Q: What does PBEsol give for V7Ru (P4/mmm)?
A: The net magnetic moment is 0.00 μB per atom.

Task: estimate the r2SCAN+U result for TiNaCl₄ (No. 14).
Answer: formation energy -1.94 eV per atom

Task: estimate the r2SCAN+rVV10 result for FeKI₄ (No. 23).
Answer: density 3.90 g/cm³, energy above competing phases 11 meV/atom and cohesive energy 2.72 eV/atom

Q: What does r²SCAN give for MnB (I41/amd)?
A: The largest atomic moment is 2.25 μB, the magnetisation is 1.52 T, the size of the spin polarisation at Fermi level is 6 % and the lead of parallel spins over the best other order is 11 meV per magnetic atom.
In experiments on MnB (Pnma), the saturation moment per atom is 0.96 μB (0 K).